Computed values

formula	symmetry	method	result
Ba₃Pt₇In₂	R3̄m, no. 166	r2SCAN meta-GGA	5d-projected local density of states at the Fermi level per eV per barium atom 0.35; 5d-projected local density of states at the Fermi level per eV per platinum atom 0.32; 5s-projected local density of states at the Fermi level per eV per indium atom 0.080; 5p-projected local density of states at the Fermi level per eV per indium atom 0.47
Na₆CuF₈	I4/mmm, no. 139	r²SCAN shifted to the HSE06 gap	RI at 589 nm (polarization ⊥ c) 1.34; n (E ∥ c, λ = 589 nm) 1.33
RbAmSe₂	R3̄m, no. 166	r²SCAN+rVV10	mean atomic volume 32 Å^3/atom
Sc₄CuC₂S	P6̄m2, no. 187	r2SCAN meta-GGA	L* 74; a* -3; CIELAB yellow-blue coordinate b* -3; chroma (C*_ab) 4
CaAgIn₄	Cmcm, no. 63	r2SCAN meta-GGA	intraband plasma frequency 4.48 eV; v_F,rms 8.29 ×10⁵ m/s; ρ·λ 22.1 ×10⁻¹⁶ Ω m²; ω_p,min 3.66 eV; maximum plasma frequency 5.24 eV; product of bulk resistivity and mean free path (ρ_0λ) along the optimal axis 17.4 ×10⁻¹⁶ Ω m²
GaSnCl₃	R3̄, no. 148	r²SCAN+rVV10	ab-plane hole mass 4.6 m_0; hole effective mass along the c axis 4.5 m_0
Mg2CoO4	Fd-3m	r²SCAN+U	formation energy per atom -2.1 eV/atom
Ga2SeS	P-3m1	r²SCAN+rVV10	formation energy per atom -0.7 eV/atom
CsRb₂IrH₆	Fm3̄m, no. 225	r2SCAN meta-GGA	theoretical smallest same-k valence-to-conduction gap with SOC 3.44 eV
LaTiIr₂Ga	I4̄m2, no. 119	r2SCAN meta-GGA	intraband plasma frequency 3.53 eV; v_F,rms 3.60 ×10⁵ m/s; ρ·λ 14.9 ×10⁻¹⁶ Ω m²; ω_p,min 2.55 eV; maximum plasma frequency 3.93 eV; product of bulk resistivity and mean free path (ρ_0λ) along the optimal axis 12.1 ×10⁻¹⁶ Ω m²
Zr₂PdGa₃	Cm, no. 8	r2SCAN meta-GGA	4d-projected local density of states at the Fermi level per eV per zirconium atom 0.83; 4d-projected local density of states at the Fermi level per eV per palladium atom 0.23; 4s-projected local density of states at the Fermi level per eV per gallium atom 0.014; 4p-projected local density of states at the Fermi level per eV per gallium atom 0.17
Ir₂FeAl	P4/mmm, no. 123	r2SCAN meta-GGA	mean atoms-in-molecules (AIM) charge on Ir -1.56 e; mean atoms-in-molecules (AIM) charge on Fe 0.86 e; mean atoms-in-molecules (AIM) charge on Al 2.26 e